Task: estimate the MACE-MPA-0 (machine-learned potential) result for Hf2VNbN4 [P3m1] (remark: without LO-TO splitting).
Answer: highest optical phonon frequency at Γ 594 1/cm

Q: What does r²SCAN give for Ru2AlSi2 [P-3m1] (remark: without LO-TO splitting)?
A: The highest optical phonon frequency at Γ is 386 1/cm.